Calculations on NbRuIrCu (Pmmm) with LAK yield a computed band gap of 0.00 eV. Calculations on Rh2PtIn (P4/mmm) with GGA-PBEsol yield a computed band gap of 0.00 eV. Calculations on MgHfN2 (R-3m) (2.5 GPa) with SCAN0 yield a computed band gap of 3.22 eV. With r²SCAN-L, we obtain for HfVAl (P4/nmm) (with the lattice vectors of HfVGa) a computed band gap of 0.00 eV. Calculations on As2OSeS (P1) with HSE (remark: doubtful: the cells may differ in a second way, such as a distortion that only some of them made, so their differences needn't come from the stated change) yield a computed band gap of 2.46 eV. With HSE, we obtain for Ta2O5 (Pmmn) (+1.6% biaxial strain in the (100) plane) a computed band gap of 4.07 eV. In the lab, unstrained Ta2O5 (phase not stated) shows a band gap of 4.2 eV (300 K). Calculations on SrS (R3m) with r²SCAN yield a computed band gap of 2.99 eV. In experiments on SrS (face-centred cubic, Fm-3m), the band gap is 4.3 eV. Calculations on AgZn2GaS4 (I-42m) with mBJ yield a computed band gap of 2.88 eV. With rMS-RPBEl, we obtain for ScBiS2 (C2/c) (-0.8% [010] uniaxial strain) a computed band gap of 0.00 eV. Calculations on La2GaSi2Ge (P-6m2) with HSEsol+SOC yield a computed band gap of 0.00 eV. Calculations on Mg4ZnO5 (R-3m) (6 GPa) with DD-PBE0 yield a computed band gap of 6.76 eV. With LDA (VWN), we obtain for YPt3P (P4mm) (-1% biaxial strain in the (001) plane) a computed band gap of 0.00 eV. Calculations on K2Cd2OSe2 (C2/m) (+3% equibiaxial strain in (010)) with HSE yield a computed band gap of 2.07 eV. Calculations on CaAg2GeS4 (I222) (+0.75% [100] uniaxial strain) with r²SCAN+D3(BJ) yield a computed band gap of 0.57 eV. With GW (G₀W₀@r²SCAN), we obtain for CaMoN2 (P63/mmc) a computed band gap of 0.51 eV. With r²SCAN+rVV10, we obtain for Sn2Sc2Te5 (P-3m1) a computed band gap of 0.17 eV. Calculations on Ni2PdIn (P4/mmm) with HSE12s yield a computed band gap of 0.00 eV. Calculations on MnBeZn2O4 (I-42m) with r²SCAN yield a computed band gap of 0.69 eV. With AM05, we obtain for Ti2PdCu (P4/mmm) (on the lattice of Sc2PdCu) a computed band gap of 0.00 eV. With HSE, we obtain for GaP (Cmc21) a computed band gap of 2.19 eV. Experiment gives GaP (phase not stated) a band gap of 2.24 eV (indirect, approximate). Calculations on RbNaCdO2 (C2/m) with HSE yield a computed band gap of 2.51 eV. Calculations on Ag3RbS2 (P-4m2) (0.5 GPa) with HSE yield a computed band gap of 0.36 eV. With HSE, we obtain for BaSrLi (I4mm) a computed band gap of 0.00 eV. Calculations on α-GeS (strained +3% in shear between [010] and [100]) with HSE yield a computed band gap of 1.75 eV. Experiment gives unstrained GeS (Pnma) a band gap of 1.65 eV. Calculations on MgNi2Ga (P4/mmm) with SCAN yield a computed band gap of 0.00 eV. Calculations on SrAg5 (F-43m) (on the lattice of LaAg5) with GGA-PBEsol yield a computed band gap of 0.00 eV. Calculations on Se2Br (C2/m) with r²SCAN+D3(BJ) yield a computed band gap of 0.78 eV. With DD-r²SCANH, we obtain for SrGe2Cl6 (C2/m) a computed band gap of 4.79 eV. Calculations on Ba2LaRuO6 (P-1) (16 GPa) with B3PW91 (remark: not the ground state) yield a computed band gap of 2.25 eV. With DD-RSH-CAM+SOC, we obtain for ZrSe2Br2 (C2/m) (-3.6% equibiaxial strain in (001)) a computed band gap of 2.50 eV. Calculations on Sr3SeTe2 (C2/m) with HSE03 yield a computed band gap of 2.33 eV. Calculations on Ag2HgGeS3Te (Cm) with GW (G₀W₀@r²SCAN) (remark: doubtful) yield a computed band gap of 0.74 eV.